DFT results

monoclinic ZrO₂, Vac_{O}-Cl_{O} complex, charge +1, on the O site with 3 Zr at 2.05 to 2.16 Å, atom: Cl with 4 Zr at 2.48 to 2.72 Å and 7 O at 2.58 to 3.06 Å, part of the defect
functional: HSE06 ΔSCF on r2SCAN geometries
remark: such values missed their lab check, which had only other elements
Cl 2p BE shift referenced to the chlorine-on-oxygen defect with charge +1: 0.10 eV

4H-SiC (P63mc), Cl on C's site next to Mg on Si's site, 4H polytype, charge -1, on the C site with 4 Si at 1.88 to 1.90 Å and the Si site with 4 C at 1.88 to 1.89 Å, atom: Cl with 3 Si at 2.20 to 2.60 Å and 1 Mg at 2.30 Å, part of the defect
functional: r2SCAN ΔSCF
remark: such values missed their lab check, which had only other elements
Cl 2p BE shift referenced to the chlorine-on-carbon defect with charge +3: -2.09 eV
initial-state contribution to the Cl 2p core-level shift relative to substitutional Cl on the C site in charge state +3: -2.31 eV
core-hole screening contribution to the Cl 2p binding-energy shift with respect to substitutional Cl_C with charge +3: 0.22 eV

CdTe, Hᵢ-Cl_{Te} complex, charge 0, atom: Cl with 3 Cd at 2.62 to 3.22 Å, part of the defect
functional: PBEsol ΔSCF on r2SCAN geometries
remark: such values missed their lab check, which had only other elements
Cl 2p BE shift referenced to the chlorine-on-tellurium defect with charge +1: -0.69 eV